VFe<sub>14</sub>Ir [Cmmm], neutral Va<sub>Fe</sub> (site 3 of 6), vs. pure elements, 32 atoms/cell by r2SCAN (remark: doubtful) => ΔE<sub>f</sub> 2.16 eV
TiNbMo<sub>2</sub>Al<sub>12</sub> [I4/mmm], neutral Va<sub>Mo</sub>, vs. pure elements, 32 atoms/cell by LAK (remark: doubtful: it includes the strain energy of another functional's geometry) => ΔE<sub>f</sub> 1.91 eV